| crystal | symmetry | system | functional | result |
|---|---|---|---|---|
| Al3P2As | Imm2 | +1.6% (001) biaxial strain, out-of-plane dimension fixed | DD-r2SCANH | computed smallest valence-to-conduction band gap at the same k-point 2.549 eV |
| barium magnesium oxide BaMgO2 | P4/nmm | at 8 GPa | MACE-MPA-0 (machine-learned potential) | volume 14.5 Å³ per atom |